First-principles data

Ag vacancy in Ag2CdSiSe4 in Pmn21 was studied in the study of a defect (r2SCAN, against HSE06's band edges), where its ΔHf of the defect at EF = E_VBM + Eg/2 in its most favorable growth limit equals 0.00 eV.
A gallium-on-zinc substitution (Ga(Zn)) in BaZn₂O₃ in Cmc2₁ was studied in the study of a defect (r2SCAN, against HSE06's band edges), where its ΔHf of the defect at EF = E_VBM + Eg/2 in its most favorable growth limit equals -0.69 eV.
Within the study of a defect (r2SCAN, against HSE06's band edges), a sulfur-on-phosphorus substitution (S(P)) in Be₂GeSiP₄ in I4̄ is found to have a ΔHf of the defect at EF = E_VBM + Eg/2 in its most favorable growth limit of 0.96 eV.
A phosphorus-on-sulfur substitution (P(S)) in Cd₂ZnS₃ in Cc was studied in the study of a defect (r2SCAN+rVV10, against HSE06's band edges, with one trapped carrier's self-interaction removed), where its ΔHf of the defect at EF = E_VBM + Eg/2 in its most favorable growth limit equals 1.07 eV.
Ga on Zn's site in kesterite Ag2ZnGeS4 in I-4 was studied in the study of a defect (r2SCAN, against HSE06's band edges, with one trapped carrier's self-interaction removed), where its ΔHf of the defect at EF = E_VBM + Eg/2 in its most favorable growth limit equals 0.16 eV.